DFT results

| Compound | Space group | Case | Method | Average volume per atom [A^3/atom] |
|---|---|---|---|---|
| Zn5MgS6 | Cm | at 6 GPa | MACE-MPA-0 (machine-learned potential) | 19 |